- TiN/Al₀.₆₇Sc₀.₃₃N/TiN stack in short circuit ((0001)-oriented wurtzite film, Ti-terminated (111) electrodes), 8 cation planes thick, ordered alloy with zigzag chains of the rarer cation, rock-salt TiN strained to fit the film, abrupt single-domain model, with Pt in place of the metal of the electrode's first plane at its top interface: LDA on r2SCAN+rVV10 geometries (remark: not checked against measurements; the electrode is strained by up to 5.6%; an electrode reconstructed; such voltages were far off in lab checks, mostly with the wrong sign) internal bias voltage at zero displacement field (top minus bottom electron barrier height) 0.71 V
- gaseous Te(SH), name: (sulfanyl)tellurium: binary-encounter-Bethe (BEB) theory on G0W0 levels//ωB97X-D3(BJ) (remark: not checked against measurements) total electron impact ionisation cross-section at 10 eV 0.615 Å², total electron impact ionisation cross-section at 12 eV 1.66 Å², total electron impact ionisation cross-section at 15 eV 3.51 Å², total electron impact ionisation cross-section at 20 eV 5.98 Å², total electron impact ionisation cross-section at 30 eV 8.78 Å², total electron impact ionisation cross-section at 50 eV 10.2 Å²
- initially bare Ge(100), with buckled dimers (p(2×2)), after adsorbing 12.5 N per nm², reaction 1/2 N2(g) → N(surface), 1.28 nm² cell: HSE06//r2SCAN+rVV10 (remark: r2SCAN+rVV10 missed its lab check on metals; a rebuilt layer, which a real surface needn't reach) mean energy change of the reaction on going from zero to this coverage 0.19 eV, mean ΔE_rxn from 9.4 nm⁻² up to this coverage 0.03 eV
- substitutional tin on an tantalum site in a-Ni₅₀Ta₅₀, mean over sites: PBEsol on r2SCAN geometries (remark: not checked against measurements; a learned potential made the glass; only 2 sites gave a value; sites were chosen for an easy hop of the host's atom) energy gained on bringing a Ta vacancy from far away to a neighbouring site 0.58 eV, migration barrier into a neighboring Ta vacancy 0.21 eV
- amorphous indium-zinc oxide (5:1 In:Zn), O atom (bonded to 4 In at 2.10 to 2.29 Å), defect-free, quenched sample 3: r2SCAN (remark: such values missed their lab check; a learned potential made the glass) C_Q (e²qQ/h) of ¹⁷O 2.62 MHz, electric field gradient asymmetry parameter 0.83
- added cobalt atom in densified amorphous SiO₂, charge 0, mean over cells: PBEsol on r2SCAN geometries (remark: not checked against measurements; the glass is a bond-switching model; an electronic state is unsure) energy barrier to migrate 10 Å from the most stable site 1.51 eV
- thermal ALD of Mo on Mo(111) from MoO2I2, then H2, doses: 10 Pa for 2 s then 100 Pa for 10 s, with 5 s purges: a mean-field microkinetic model on r2SCAN+rVV10//rev-vdW-DF2 (worse than guessing on published processes) (remark: this model missed its lab check; a real surface may go on oxidising; no growth of Mo, with solid MoO2 favoured; that may be false, as this functional puts deposition too far uphill) net number of Mo atoms deposited per unit area per cycle at 100 °C 0.00 atoms/nm², net number of Mo atoms deposited per unit area per cycle at 200 °C 0.00 atoms/nm²
- low-cristobalite SiO₂(101) carrying 4.9 single (Q³) SiOH groups per 100 Å², reaction O-ZrI3* + H2O → O-ZrI2(OH)* + HI (co-reactant's ligand exchange; following O-H* + ZrI4 → O-ZrI3* + HI; the grafted Zr is bonded to one O and one OH of the surface), 1.63 nm² cell: HSE06-D3(BJ)//r2SCAN+rVV10 (remark: not checked against measurements) reaction energy after byproduct desorption, relative to the separated reactants 0.30 eV, energy change on going from infinitely separated reactants to surface-bound products, before any desorb -0.28 eV, desorption energy of the gas-phase product 0.57 eV
- amorphous SiC:H dielectric whose H atomic fraction is 42% (represented by Si₄₀C₄₄H₆₀), reaction Si-H + CH3OH → Si-OCH3 + H2 of one molecule with one Si-H bond, at the bond with the lowest transition state found: r2SCAN on r2SCAN+rVV10 geometries (remark: barely checked against measurements; the glass is a bond-switching model; probably about 0.2 eV too low, to judge by coupled cluster on molecules) ΔE‡ relative to the molecule's lowest minimum beside the bond 1.53 eV
- hydroxylated m-HfO₂(1̄11) surface (OH coverage: 2.3 nm⁻² terminal, 2.3 nm⁻² bridging), band of the antisymmetric Si-Cl stretch of Cl bonded to Hf and Si (mixed with the antisymmetric Hf-O stretch of O bonded to three Hf and Si; one mode per cell) at the reacting site after the step O-H* + Si2Cl6 → O-Si(SiCl3)Cl2* + HCl (SiCl3 = trichlorosilyl), 1.3 nm² cell: r2SCAN+rVV10 (remark: the product may have lower forms) mean length of the bonds involved in the stretch 2.232 Å, k∥ (Cartesian, interatomic, along the bond) 4.2 eV/Å², contrib. of named motion to band 66 %
- V₂AlC (P6₃/mmc), Mn-for-Al substitution (Mn_Al): RPBE on r2SCAN geometries Mn site moment, m(Mn) 3.17 μ_B
- zinc blende ZnS, P-for-S substitution (P_S), net spin 0 μB at charge +3 and 1 μB at charge +2: HISS (remark: it has rearranged away from the named sites; a lower electronic state was found; one charge is never the lowest (negative U); such values missed their lab check) relaxation energy in charge state +3, from the equilibrium geometry of charge state +2 1.39 eV, relaxation energy in charge state +2, from the equilibrium geometry of charge state +3 2.46 eV
- wurtzite GaN (P6₃mc), Ru interstitial defect (Ruᵢ), charge +1, spin 1/2, about Cs symmetry, nucleus: Ga with 4 N at 1.90 to 1.94 Å, 4.2 Å from the atom with the most spin: HSE06 (remark: this charge is never the stable one) nuclear quadrupole coupling constant (NQCC) of gallium-69 1.53 MHz, asymmetry parameter η 0.84, Voronoi atomic spin population ρ 0.024 electrons, s-projected spin magnetization within the atom's PAW sphere 0.011 electrons, p-orbital spin population in the atom's PAW sphere 0.016 electrons, integrated d spin density inside the atomic PAW sphere 0.001 electrons
- shorted MIM capacitor with a monoclinic (P21/c) Hf₀.₅Zr₀.₅O₂(001) dielectric and Pt(110) electrodes, 8 cation planes thick, ordered alloy, clamped to the polar phase's lattice, twofold axis a along the polar phase's long axis, fcc Pt strained to fit the film, abrupt single-domain model: LDA on r2SCAN+rVV10 geometries (remark: the same calculation in HSE06 missed its lab check; the electrode is strained by up to 5.7%; an electrode reconstructed) ΦBn averaged over both interfaces 1.62 eV, p-type SBH (average of both contacts) 2.12 eV
- gaseous Sn(NEtMe)4, name: tetrakis(ethylmethylamido)tin: binary-encounter-Bethe (BEB) theory on G0W0 levels//ωB97X-D3(BJ) (remark: not checked against measurements) total electron impact ionisation cross-section at 50 eV 48.7 Å², total electron impact ionisation cross-section at 70 eV 51.1 Å², total electron impact ionisation cross-section at 100 eV 49.4 Å², total electron impact ionisation cross-section at 200 eV 38.7 Å², total electron impact ionisation cross-section at 500 eV 22.5 Å², total electron impact ionisation cross-section at 1000 eV 13.6 Å²
- Zr-substituted 2H-WSe₂ (P63/mmc, 4.17% of W replaced, N_Zr = 6.7×10²⁰ cm⁻³), bulk layered crystal, periodic array of neutral dopants, at the undoped r2SCAN+rVV10 lattice, site symmetry -6m2: r2SCAN+rVV10 (remark: not checked against measurements) mean Zr nearest-neighbour bond length 2.630 Å, shift of Zr away from its nominal lattice site 0.00 Å, mean nearest-neighbour distance at the substitution site in the pristine host 2.533 Å
- Si₀.₅Ge₀.₅(100) with all dimers as OH–Si–Ge–H, alternating in orientation along the row, C atom (in C4H10Al; bonded to 2 H, C and Al; one of 2 alike) of reacted AlEt3 (split into C4H11AlO (with OH from the slab, with no bond to the surface) and C2H5 (on Si)), coverage 0.82 per nm²: r2SCAN on r2SCAN+rVV10 geometries (remark: one random arrangement of the alloy; other products may be lower) atoms-in-molecules (AIM) charge on C in the ground state -0.68 e, final-state Bader charge of C, including the core-hole charge -1.34 e, increase in the adsorbate's Bader electron population with the core hole (an overestimate of the charge transfer) 0.12, range of initial-state C 1s core-level shifts among like atoms (max − min) 0.06 eV
- cubic BN, N-site vacancy adjacent to a C-for-B substitution (V_N–C_B), charge +1, spin 1/2, about C3v symmetry, nucleus: B with 4 N at 1.55 to 1.59 Å, 2.54 Å from the atom with the most spin, mean of 6 alike: r2SCAN on HSE06 geometries ¹¹B nuclear quadrupole coupling eQV_zz/h 0.45 MHz, Voronoi atomic spin population ρ 0.002 electrons
- amorphous indium-gallium oxide (2:1 In:Ga), O atom (bonded to 3 In and 1 Ga at 1.89 to 2.60 Å), defect-free, quenched sample 5: HSE06 on r2SCAN geometries (remark: such values missed their lab check; a learned potential made the glass) C_Q (e²qQ/h) of ¹⁷O 4.67 MHz
- amorphous indium-zinc oxide (2:1 In:Zn), Zn atom (bonded to 5 O at 1.92 to 2.27 Å), defect-free, quenched sample 4: HSE06 on r2SCAN geometries (remark: such values missed their lab check; a learned potential made the glass) ⁶⁷Zn quadrupole coupling C_Q (eQV_zz/h) -25.7 MHz
- C on O's site with added H near the interface of amorphous SiO2 on amorphous InGaZnO4, 2.5 Å into the amorphous InGaZnO4 from interface 2: TASK (remark: one site in one model; a metastable level in HSE06; the glass itself may hold the carrier; the passivant doesn't stay bonded at the defect; includes a wider rearrangement of the stack; an unsure charge correction; its depth differs with its charge; the same calculation in HSE06 missed its lab check) +6/+5 CTL referenced to the VBM of amorphous InGaZnO₄ 0.89 eV
- diamond cubic Si, Bi substitutional (Bi_Si), charge +1: HSE06 (partly with r2SCAN force constants) + T-matrix (remark: not checked against measurements; from a small supercell, whose images affect the defect strongly) ν_res, lowest resonant scattering frequency of phonons, sharp or broad, from phase shifts 2.1 THz
- m-ZrO₂, Ta-for-Zr substitution adjacent to a Si-for-Zr substitution (Ta_Zr–Si_Zr), charge 0, spin 1/2, about C1 symmetry, nucleus: O with 3 Zr at 2.07 to 2.17 Å, 2.8 Å from the atom with the most spin: r2SCAN on HSE06 geometries (remark: this charge is never the stable one) nuclear quadrupole coupling constant of ¹⁷O -0.96 MHz, Voronoi atomic spin population ρ 0.033 electrons
- amorphous indium-zinc oxide (1:2 In:Zn), O atom (neighbours Zn at 1.87 Å (which has 4 O), Zn at 2.05 Å (4 O), In at 2.12 Å (6 O), In at 2.13 Å (6 O); 3.88 Å from the defect) at an O vacancy holding one H (charge +1; as H on metal; the missing O was bonded to 5 Zn; nearest metals Zn at 1.9 Å, Zn at 2.0 Å, Zn at 2.1 Å, Zn at 2.4 Å and Zn at 2.5 Å): LAK on r2SCAN geometries (remark: such values missed their lab check; a learned potential made the glass) C_Q (e²qQ/h) of ¹⁷O -1.18 MHz, electric field gradient asymmetry parameter 0.45